[DFT (r2SCAN)] V3AlC in Pnma: nearest neighbours (V–C) = 1.97 Å, nearest neighbours (V–Al) = 2.65 Å
[r²SCAN+rVV10] In2(C2O4)3·6H2O in P21/c, monoclinic: nearest neighbours (H–O) = 0.97 Å, nearest neighbours (C–O) = 1.24 Å, nearest neighbours (In–O) = 2.17 Å
[DFT (r2SCAN)] Ti4Co5Ga in P4/mmm, tetragonal: nearest neighbours (Ti–Co) = 2.52 Å, nearest neighbours (Co–Ga) = 2.54 Å
[r²SCAN+rVV10] Na2PbNpCl8 in P2/m, monoclinic: nearest neighbours (Np–Cl) = 2.61 Å, nearest neighbours (Na–Cl) = 2.68 Å, nearest neighbours (Pb–Cl) = 2.76 Å
[DFT (r2SCAN)] Sr2PdSi2 in C2/m, monoclinic: nearest neighbours (Si–Si) = 2.32 Å, nearest neighbours (Pd–Si) = 2.50 Å, nearest neighbours (Sr–Si) = 3.14 Å
[DFT (r2SCAN)] Ti6C2O2N in C2/m, monoclinic: nearest neighbours (Ti–N) = 2.05 Å, nearest neighbours (Ti–C) = 2.07 Å, nearest neighbours (Ti–O) = 2.16 Å
[DFT (r2SCAN)] LaPd8Cu4 in I4/mmm, tetragonal: nearest neighbours (Cu–Cu) = 2.50 Å, nearest neighbours (Pd–Cu) = 2.56 Å, nearest neighbours (La–Pd) = 3.10 Å
[DFT (r2SCAN)] B20 TcSi: nearest neighbours (Tc–Si) = 2.38 Å
[DFT (r2SCAN)] Ti5Co3 in P4/mmm: nearest neighbours (Ti–Co) = 2.58 Å
[r²SCAN+U] Rb6NiSi2O8 in P-1, triclinic: nearest neighbours (Si–O) = 1.62 Å, nearest neighbours (Ni–O) = 1.90 Å, nearest neighbours (Rb–O) = 2.74 Å
[DFT (r2SCAN)] strontium orthotellurate (Sr3TeO6) in R-3, rhombohedral: nearest neighbours (Te–O) = 1.94 Å, nearest neighbours (Sr–O) = 2.45 Å
[DFT (r2SCAN)] Ti2FeCoRh2Al2 in P-4m2: nearest neighbours (Co–Al) = 2.57 Å, nearest neighbours (Rh–Al) = 2.57 Å, nearest neighbours (Ti–Fe) = 2.57 Å, nearest neighbours (Ti–Rh) = 2.57 Å
[r²SCAN+rVV10] Rb3ScU2Se6 in C2/m, monoclinic: nearest neighbours (Sc–Se) = 2.78 Å, nearest neighbours (U–Se) = 2.95 Å, nearest neighbours (Rb–Se) = 3.37 Å
[DFT (r2SCAN)] SrRhZn4 in Pmma: nearest neighbours (Rh–Zn) = 2.44 Å, nearest neighbours (Sr–Rh) = 2.96 Å
[DFT (r2SCAN)] BaPdP2O7 in Pnma: nearest neighbours (P–O) = 1.48 Å, nearest neighbours (Pd–O) = 2.01 Å, nearest neighbours (Ba–O) = 2.62 Å
[DFT (r2SCAN)] MnFe2 in I4/mmm: nearest neighbours (Fe–Fe) = 2.46 Å, nearest neighbours (Mn–Fe) = 2.55 Å
[DFT (r2SCAN)] TiFe2Pt8 in C2/m, monoclinic: nearest neighbours (Fe–Pt) = 2.64 Å, nearest neighbours (Pt–Pt) = 2.71 Å, nearest neighbours (Ti–Pt) = 2.72 Å
[DFT (r2SCAN)] Mg5Ga in P-6m2, hexagonal: nearest neighbours (Mg–Ga) = 2.87 Å, nearest neighbours (Mg–Mg) = 3.15 Å
[DFT (r2SCAN)] YAg8Zn4 in I4/mmm, tetragonal: nearest neighbours (Zn–Zn) = 2.58 Å, nearest neighbours (Ag–Zn) = 2.68 Å, nearest neighbours (Y–Ag) = 3.24 Å
[r²SCAN+rVV10] Ca2ThNpAs4 in P2/m, monoclinic: nearest neighbours (Np–As) = 2.91 Å, nearest neighbours (Th–As) = 2.96 Å, nearest neighbours (Ca–As) = 3.01 Å
[DFT (r2SCAN)] CaMg2Pt2 in I4/mmm, tetragonal: nearest neighbours (Pt–Pt) = 2.60 Å, nearest neighbours (Mg–Pt) = 2.66 Å, nearest neighbours (Ca–Pt) = 3.21 Å
[r²SCAN+rVV10] Y8Ge3AsTe3 in R-3m, rhombohedral: nearest neighbours (Y–Ge) = 2.86 Å, nearest neighbours (Y–As) = 2.92 Å, nearest neighbours (Y–Te) = 3.11 Å
[DFT (r2SCAN)] NpTeO6 in R-3, rhombohedral: nearest neighbours (Te–O) = 1.92 Å, nearest neighbours (Np–O) = 2.06 Å
[DFT (r2SCAN)] La3TeO6Cl3 in P63/m, hexagonal: nearest neighbours (Te–O) = 1.96 Å, nearest neighbours (La–O) = 2.46 Å, nearest neighbours (La–Cl) = 2.98 Å
[DFT (r2SCAN)] BaSr4Al5Sn in P-6m2, hexagonal: nearest neighbours (Al–Al) = 2.71 Å, nearest neighbours (Ba–Sn) = 3.39 Å, nearest neighbours (Sr–Al) = 3.39 Å
[r²SCAN+rVV10] Fr2NaYbAt6 in Fm-3m, cubic: nearest neighbours (Yb–At) = 3.08 Å, nearest neighbours (Na–At) = 3.13 Å, nearest neighbours (Fr–At) = 4.39 Å
[DFT (r2SCAN)] ordered Sr0.5Ca0.5Al2 in F-43m, cubic: nearest neighbours (Al–Al) = 2.87 Å, nearest neighbours (Ca–Al) = 3.37 Å, nearest neighbours (Sr–Al) = 3.37 Å
[DFT (r2SCAN)] Sc5TiRh6 in Cmmm, orthorhombic: nearest neighbours (Ti–Rh) = 2.70 Å, nearest neighbours (Sc–Rh) = 2.73 Å
[DFT (r2SCAN)] potassium metavanadate (KVO3) in Pbcm, orthorhombic: nearest neighbours (V–O) = 1.63 Å, nearest neighbours (K–O) = 2.71 Å
[DFT (r2SCAN)] ErNiGa in Pnma, orthorhombic: nearest neighbours (Ni–Ga) = 2.47 Å, nearest neighbours (Er–Ni) = 2.79 Å
[DFT (r2SCAN)] Ir2ZnSn2 in P-3m1, trigonal: nearest neighbours (Ir–Zn) = 2.68 Å, nearest neighbours (Ir–Sn) = 2.69 Å
[DFT (r2SCAN)] potassium yttrium tetrafluoride (KYF4) in P31, trigonal: nearest neighbours (Y–F) = 2.16 Å, nearest neighbours (K–F) = 2.56 Å